Computed values

formula, space group, case, theory, energy of substitution [eV]
ordered Ge0.75Si0.25, R3m, "P replacing Ge (next to 1 Ge and 3 Si), sublattice concentration 1/21", PET-OMAD-S (machine-learned potential), 0.26